Simulation summary

1. Ca₆PdBi₂, film, in (10-10) orientation,, ca. 7 Å thick, in the ordered crystal's own setting: PBEsol work function Φ 2.99 eV
2. RaO (Fm-3m), (110) surface, 16.0 Å film: HSE06 calculated direct band gap 2.393 eV